Task: estimate the r2SCAN result for Au4 Ti1 Zr1 [P4/mmm].
Answer: states at the Fermi level per eV per atom of its element (Zr 4d) 0.57, states at the Fermi level per eV per atom of its element (Ti 3d) 1.04 and states at the Fermi level per eV per atom of its element (Au 5d) 0.041

Q: What does r2SCAN give for Ag1 Ga3 Ti5 [P6₃/mcm]?
A: The states at the Fermi level is 0.64 per eV per atom.